DFT results

## famatinite-type Cu3SbSe4, point defect P_Sb, 1 out of 4
PET-OMAD-S (machine-learned potential) results
substitution energy E_sub: 0.2 eV

## Cu3AsSe4 (space group P-43m, no. 215), point defect Sb_Se, 1 out of 16
DFT-PBEsol results
substitution energy E_sub: 0.9 eV